## tungsten [Pm-3n], Re diffusion by exchange with a vacancy, substituting for W, as a complex with a vacant W site
r2SCAN results
QB(Re, TS) from Bader charge analysis: -0.28 e
local magnetic moment on Re in the transition state: 0 μB
saddle-point relaxation volume: -7.7 Å3
shortest Re-W interatomic distance at the saddle point: 2.58 Å